Co1 Ga10 Ni1 Sc2 (P4/mmm), Va_{Ga}⁰ center (next to 8 Ga and 4 Sc), relative to the pure elements, supercell of 28 atoms; LDA (remark: doubtful: it includes the strain energy of another functional's geometry); formation energy E_f 1.32 eV
Al2 Ga1 P1 Sb2(100) slab (Imm2), 10.5-Å-thick slab; HSE06; specific surface energy 0.61 J/m2
Y2Fe3Si (P63/mmc), Gd substituting for Y, 1 in 12; PBEsol+DMFT; highest long-lived on-site d-electron moment in the paramagnetic (PM) phase 1.189 μ_B; maximum short-time (τ = 0) d-shell moment 2.079 μ_B
Ge1 S5 Sr4 (I4), In_{Sr} center, on 1 of 16 sublattice sites; PBEsol; total magnetization of the cell 1 μ_B; highest spin moment of any atom 0.275 μ_B
Mo1 S7 Se1 Ti2 Zr1 (Cm); r2SCAN+rVV10; electronic DOS in a window of about ±0.4 eV centered on the Fermi energy 0.296 states/eV per atom; spin polarisation near the Fermi level 70.51 %; highest spin moment of any atom 1.345 μ_B; mixing enthalpy with respect to C2/m Ti2ZrMoSe8 and C2/m Ti2ZrMoS8 -1.068 meV/atom
Ir3 V1 Y2 (R-3m); LDA (remark: doubtful: it includes the strain energy of another functional's geometry); ΔHf -0.81 eV/atom
In2GaAl2As5 (Imm2), (010) surface, 4.1 Å film; r2SCAN; EA 3.68 eV
P1 Pd2 (P31m), H_{i}⁰ center, 27-atom supercell; HSE06; electronic DOS in a window of about ±0.4 eV centered on the Fermi energy 0.354 states/eV per atom
Ba4 P1 Sn1 (P4/mmm); SCAN+rVV10; electronic DOS in a window of about ±0.2 eV centered on the Fermi energy 0.592 states/eV per atom
KLaS2 (potassium lanthanum sulfide) (R-3m), Ti_{La} center, on 1 of 7 sublattice sites; r2SCAN; substitutional energy 3.26 eV
C5 Ti4 Zr2 (C2/m), Nb_{Zr} center, on 1 of 6 sublattice sites; TM (remark: doubtful: it includes the strain energy of another functional's geometry); substitutional energy 0.73 eV
Mn4FeNi5 (C2/m); HSEsol; electronic DOS in a window of about ±0.2 eV centered on the Fermi energy 0.179 states/eV per atom; spin polarisation near the Fermi level 35.43 %; highest spin moment of any atom 3.989 μ_B
Ag1 Cu5(110) slab (P4/mmm), 5.6-Å-thick slab; HISS; electronic DOS in a window of about ±0.2 eV centered on the Fermi energy 0.293 states/eV per atom
Pd3 Rh1 Sc4 (P4/mmm); PET-MAD-S 1.6 (machine-learned potential); G_VRH 40.99 GPa; Young's modulus E in the Hill approximation 109.2 GPa; elastic stiffness constant C11 159.0 GPa; elastic stiffness constant C12 83.17 GPa; elastic stiffness constant C13 84.13 GPa; elastic stiffness constant C33 155.7 GPa
Ta3NbW8 (P3m1), neutral W vacancy (site 2 of 8), 36-atom cell; HSE03; electronic DOS in a window of about ±0.4 eV centered on the Fermi energy 0.536 states/eV per atom
Sc8 Se1 (P-62m), Sc_{i}⁰ center, 27-atom host supercell, Se-rich regime; LDA (remark: doubtful: it includes the strain energy of another functional's geometry); formation energy E_f 2.06 eV
CdI2 (cadmium iodide) (R-3m), sheet, 4-layer; r2SCAN+D3(BJ)-ATM; E_vac − E_VBM 6.61 eV
RhPd6Pt2 (Immm); r2SCAN+SOC; electronic DOS in a window of about ±0.4 eV centered on the Fermi energy 1.588 states/eV per atom; mixing enthalpy with respect to I4/mmm RhPt8 and I4/mmm RhPd8 -17.36 meV/atom
Na2MnP2O7 (P-1), Mg substituting for Na (5-fold site), 1 in 8; HSE06; calculated largest spacing between adjacent energy levels near the Fermi level 3.818 eV; calculated highest occupied to lowest unoccupied eigenvalue gap 0.732 eV; total magnetization of the cell 19 μ_B; highest spin moment of any atom 4.469 μ_B
Cs2 K2 Ni1 O4 (Cm); HSE06; highest spin moment of any atom 1.013 μ_B; mixing enthalpy with respect to C2/m Cs4NiO4 and C2/m K4NiO4 23.99 meV/atom
MoO2Cl2 (molybdenum dichloride dioxide), N_{O} center (site 2 of 2) in a sheet, 25% N-doped; HSE06; EA 8.10 eV
Bi1 K1 O2(100) slab (C2/c), 9.6-Å-thick slab; r2SCAN; EA 3.02 eV
Al2 C5 Hf2 Ti2 (R-3m), Si_{C} center (5-fold site), on 1 of 15 sublattice sites; LDA (remark: doubtful: the cells may differ in a second way, such as a distortion that only some of them made, so their differences needn't come from the stated change); electronic DOS in a window of about ±0.4 eV centered on the Fermi energy 0.300 states/eV per atom
Au3 Pd8 (C2/m), Li_{Au} center (next to 12 Pd), on 1 of 9 sublattice sites; MACE-MPA-0 (machine-learned potential); substitutional energy -0.77 eV
Cu2 Hf1 Se4 Tl2 (C2/m); PBEsol (remark: without LO-TO splitting); highest Γ-point phonon frequency 202 cm-1
Al4 As2 Ga1 Sb3(100) slab (I-4m2), 4.2-Å-thick slab; HISS; calculated minimum direct band gap 1.985 eV
SiO2 (silica) (P1), Va_{O}⁰ center (site 7 of 8), 24-atom supercell; BLYP; calculated largest spacing between adjacent energy levels near the Fermi level 4.899 eV; calculated highest occupied to lowest unoccupied eigenvalue gap 4.899 eV; vs measured: undoped SiO2 (amorphous, fused silica): band gap 9.0 eV (298 K)
Hf1 Ni1 Si2 Ta1(010) slab (C2/m), 3.8-Å-thick slab; HSE06; electronic DOS in a window of about ±0.2 eV centered on the Fermi energy 0.244 states/eV per atom
Al1 B1 Ga2 P4 (P3m1), Si_{P} center (next to 1 Al and 3 Ga), on 1 of 16 sublattice sites; PBEsol; substitutional energy 1.72 eV
Zr4PN2 (Cmcm), neutral B interstitial, 28-atom cell, from the pure elements; HSE06 (remark: doubtful: it includes the strain energy of another functional's geometry); formation energy E_f 0.93 eV
Cu2 Ge1 Hg1 Se2 Te2 (C2), Cd_{Hg} center, on 1 of 4 sublattice sites; HSE06; electronic DOS in a window of about ±0.4 eV centered on the Fermi energy 0.019 states/eV per atom
As1 La6 Sb2 Te3 (P-1), Ba_{La} center (next to 2 As, 1 Sb and 3 Te), on 1 of 18 sublattice sites; r2SCAN; electronic DOS in a window of about ±0.4 eV centered on the Fermi energy 0.419 states/eV per atom